Computed values

amorphous SiO2 with 4.1 OH per nm², C atom (in a molecule with no bond to the surface; bonded to 3 H and C) of intact adsorbed BuSH, coverage 0.69 per nm² by r2SCAN on r2SCAN+rVV10 geometries (remark: one small patch, and a learned potential made the glass; the surface is metastable, as it has a lower form) -> Bader charge on C in the ground state 0.02 e, Bader charge of C with the core hole (hole charge included) -1.10 e, increase in the adsorbate's Bader electron population with the core hole (an overestimate of the charge transfer) 0.06